Simulation summary

the study of a defect in DD-RSH-CAM (with r2SCAN+rVV10's lattice and size correction) gives a Ca interstitial defect in MgAl2Se4 (space group R-3m, #166) a defect's donor level by DD-RSH-CAM, below the conduction-band bottom of 1.08 eV and a defect's deepest level by DD-RSH-CAM, from the nearer band edge of 1.20 eV.
the study of a defect in DD-RSH-CAM (with r2SCAN+rVV10's lattice and size correction) gives a Mn-on-Hf substitution in hafnium molybdate (space group P-31c, #163) a defect's donor level by DD-RSH-CAM, below the conduction-band bottom of 4.49 eV and a defect's acceptor level by DD-RSH-CAM, above the valence-band top of 2.36 eV.
the study of a defect in DD-RSH-CAM (with r2SCAN+rVV10's lattice and size correction) predicts that interstitial F in TeF4 (space group P212121) has a defect's donor level by DD-RSH-CAM, below the conduction-band bottom of 4.66 eV, a defect's acceptor level by DD-RSH-CAM, above the valence-band top of 3.72 eV and a defect's deepest level by DD-RSH-CAM, from the nearer band edge of 3.72 eV.
the study of a defect in DD-RSH-CAM (with r2SCAN+rVV10's lattice and size correction) predicts that a H interstitial defect in Sn2Te5 (space group C2/m, #12) has a defect's donor level by DD-RSH-CAM, below the conduction-band bottom of 0.07 eV, a defect's acceptor level by DD-RSH-CAM, above the valence-band top of 0.30 eV, a defect's deepest level by DD-RSH-CAM, from the nearer band edge of 0.07 eV and a formation energy of interstitial H⁺ at the valence-band top, from H2 gas, by DD-RSH-CAM of 1.34 eV.
a hydrogen-like model (on r2SCAN+rVV10's band mass) predicts that Zn on the Ag site in AgZnGaTe3 (space group Cm, #8) (remark: a hydrogen-like estimate) has a defect's donor level by DD-RSH-CAM, below the conduction-band bottom of 0.01 eV and a defect's deepest level by DD-RSH-CAM, from the nearer band edge of 0.01 eV.
the study of a defect in DD-RSH-CAM (with r2SCAN+rVV10's lattice and size correction) gives a F interstitial defect in Ag3InGa2Se6 (space group I-4, #82) a defect's donor level by DD-RSH-CAM, below the conduction-band bottom of 1.21 eV, a defect's acceptor level by DD-RSH-CAM, above the valence-band top of 0.55 eV and a defect's deepest level by DD-RSH-CAM, from the nearer band edge of 0.55 eV.
the study of a defect in DD-RSH-CAM (with r2SCAN's lattice and size correction) gives an Ag-on-Zn substitution in Zn4V2O9 (space group P21, #4) a defect's donor level by DD-RSH-CAM, below the conduction-band bottom of 4.67 eV, a defect's acceptor level by DD-RSH-CAM, above the valence-band top of 2.64 eV and a defect's deepest level by DD-RSH-CAM, from the nearer band edge of 2.64 eV.
the study of a defect in DD-RSH-CAM (with r2SCAN+rVV10's lattice and size correction) predicts that a H interstitial defect in As2Te2Se (space group R-3m, #166) has a defect's donor level by DD-RSH-CAM, below the conduction-band bottom of 0.24 eV, a defect's acceptor level by DD-RSH-CAM, above the valence-band top of 0.36 eV, a defect's deepest level by DD-RSH-CAM, from the nearer band edge of 0.24 eV and a formation energy of interstitial H⁺ at the valence-band top, from H2 gas, by DD-RSH-CAM of 1.15 eV.